Calculated properties

formula; symmetry; system; theory; remark; result
gaseous (CF3)2CHOH; -; name: hexafluoroisopropanol; binary-encounter-Bethe (BEB) theory on G0W0 levels//ωB97X-D3(BJ); this method missed its lab check; peak total electron-impact ionization cross section 13.4 Å²
gaseous CHF=CF; -; name: 1,2-difluorovinyl radical; binary-encounter-Bethe (BEB) theory on G0W0 levels//ωB97X-D3(BJ); this method missed its lab check; peak total electron-impact ionization cross section 6.16 Å²
decomposition of Si3H8* to SiH3SiHSiH3* + H* over silicon-terminated Mo3Si(110) with preadsorbed iodine (5.9 atoms/nm²); -; periodic surface cell of 1.35 square nanometres; harmonic transition-state theory on r2SCAN+rVV10//rev-vdW-DF2; "the same calculation in rev-vdW-DF2 missed its lab check on clean surfaces' barriers; the layer rearranges into a higher form than its reference, and a lower one may exist"; log10 of the reaction probability per collision from the gas (300 °C, if the layer doesn't block it) -12.3
gas-phase abstraction MoH2(EtCp)2 + CH3 → MoH2(cyclo[C(CH2CH2)CHCHCHCH])(EtCp) + CH4; -; -; transition-state theory with Eckart tunneling on ωB97M-V//ωB97X-D3(BJ); not checked against measurements; "log10 of the reaction probability per collision (100 °C, high-pressure limit) -11.3; log10 of the reaction probability per collision (200 °C, high-pressure limit) -10.1; log10 of the reaction probability per collision (300 °C, high-pressure limit) -9.1; log10 of the reaction probability per collision (400 °C, high-pressure limit) -8.4"
NH2NH on Rh(100); -; -; r2SCAN+rVV10//rev-vdW-DF2; the same calculation in rev-vdW-DF2 missed its lab check; formation energy (against NH3(g) and H2(g)) 0.30 eV
zinc-blende ZnS; -; Ni_Zn, spin-polarized, total moment 2 μB at charge state 0 and 1 μB at charge state -1; HISS; -; "mass-weighted displacement ΔQ between the charge states (0/-1) 1.75 amu^½ Å; largest displacement of an atom between the charge states (0/-1) 0.08 Å"
H-covered Mo(111) surface; -; 15.5 × 10¹⁴ H atoms/cm²; r2SCAN+rVV10 on rescaled rev-vdW-DF2 geometries; the same calculation in rev-vdW-DF2 missed its lab check on pure metals; mean adsorption energy per H atom (H taken from gaseous ½ H2, negative if exothermic) -0.57 eV
monoclinic gallium oxide; -; Ge_Ga-Ti_Ga complex, charge +1, spin 1/2, on the Ga site with 4 O at a mean 1.84 Å and the Ga site with 6 O at a mean 2.00 Å, about C1 symmetry, nucleus: Ga with 6 O at 1.93 to 2.07 Å, 3.05 Å from the atom with the most spin; r2SCAN on HSE06 geometries; "rough, as it's sensitive to the k-mesh; the isotropic part lacks core polarization; in a test radical the isotropic part was over 25% off the all-electron value"; "isotropic ⁶⁹Ga hyperfine coupling a 192 MHz; axial ⁶⁹Ga hyperfine coupling b (A∥ = a + 2b) 1.29 MHz"
HfZrO4 (HZO); Pc, #7; Al_Zr-Ti_Hf complex, polar orthorhombic phase, Hf and Zr in alternate (001) planes, charge -2, spin 1/2, about C1 symmetry, nucleus: Al with 6 O at 1.91 to 2.12 Å, part of the defect, 4.11 Å from the atom with the most spin; HSE06; -; "quadrupole coupling eQVzz/h of ²⁷Al -4.30 MHz; field-gradient asymmetry η 0.61; net spin on the atom (in its Voronoi cell) 0.000 electrons"
N vacancy near the SiO2/Al0.25Ga0.75N interface, polar faces of Al0.25Ga0.75N; -; Al0.25Ga0.75N side of interface 1 with SiO2 (Al0.25Ga0.75N(0001), metal polarity), distance 1.3 Å; TASK; "one site in one model; shallow levels aren't counted; the defect moves or rebonds away from this site"; stable charge with the Fermi level at the VBM of Al0.25Ga0.75N 3 e
θ-Al2O3; C2/m; F on O's site next to N on O's site, charge -1, spin 1/2, on the O site with 3 Al at a mean 1.83 Å and the O site with 4 Al at a mean 1.93 Å, about C1 symmetry, nucleus: O with 4 Al at 1.80 to 1.98 Å, 1.8 Å from the atom with the most spin; HSE06; this charge is never the stable one; "isotropic ¹⁷O hyperfine coupling a -74.4 MHz; axial ¹⁷O hyperfine coupling b (A∥ = a + 2b) -4.74 MHz; quadrupole coupling eQVzz/h of ¹⁷O -0.39 MHz; field-gradient asymmetry η 0.80; net spin on the atom (in its Voronoi cell) 0.045 electrons; net s spin on the atom (in its PAW sphere) 0.008 electrons"
β-Si3N4(0001) with 6.0 × 10^14 cm⁻² NH2 and 6.0 × 10^14 cm⁻² NH; -; "etch step (*N)2TiF2 + HF(g) + H2O(g) → (*N)TiF3 + *NH + H2O(g) (HF breaking the Ti-N back bond, with H2O as the proton's relay; once the site has reacted with 1 HF; Ti in place of the reacting Si atom; the site also has a dative bond to *NH2), in-plane supercell area: 1.50 nm2"; r2SCAN+rVV10; "not checked against measurements; other bonds change too"; reaction energy (from the separated reactants to the separated products, at the best site found) -1.65 eV
chlorinated rutile TiO2(110) (2.6 terminal Cl/nm², 2.6 bridging Cl/nm²); -; etch step *TiCl + *O + HF(g) + H2O(g) → *TiCl-F + *O-H + H2O(g) (HF splitting its H-F bond over TiCl and O, with H2O as the proton's relay), in-plane supercell area: 1.15 nm2; r2SCAN+rVV10; "includes the strain of a crowded layer; other bonds change too; sensitive to the slab's thickness"; zero-point correction to the reaction energy (from the separated reactants to the separated products) 0.10 eV
vapor-phase oxidative addition (OA) step Co(CO)2(NO) + HBr → CoHBr(CO)2(NO); -; -; PBE0-D3(BJ)//ωB97X-D3(BJ); "the same calculation in ωB97M-V missed its lab check on activation energies; spin-contaminated"; activation enthalpy at 298 K (from separated reactants, singlet path) -18.2 kJ/mol
near-interface hydrogen interstitial in HfO2/SiO2/strained Si0.75Ge0.25(001) (lattice-matched in plane to Si); -; 0.3 Å into the amorphous SiO2 from interface 4, the lower (001) face of Si0.75Ge0.25 against SiO2, bonded to 1 O at charge +1, bonded to 1 Si at charge -1; HSE06; "one site in one model; not converged with the cell's size; its depth differs with its charge; this method missed its lab check"; "transition level above valence band of Si0.75Ge0.25 (+1/-1) 0.16 eV; transition level below conduction band of Si0.75Ge0.25 (+1/-1) 0.75 eV; transition level above valence band of amorphous HfO2 (+1/-1) 3.67 eV; transition level below conduction band of amorphous HfO2 (+1/-1) 1.88 eV; transition level above valence band of amorphous SiO2 (+1/-1) 4.24 eV; transition level below conduction band of amorphous SiO2 (+1/-1) 3.23 eV"
Si2Cl6 on δ-Ni2Si(100) in the b < a < c setting, Ni-terminated, precovered with Cl (3.8 nm⁻²); -; periodic surface cell of 1.05 square nanometres; rev-vdW-DF2; the layer rearranges into a higher form than its reference, and a lower one may exist; "net Bader charge on the adsorbate 0.04 e; work function change on adsorption -1.02 eV; highest harmonic wavenumber of the adsorbate 596 cm-1"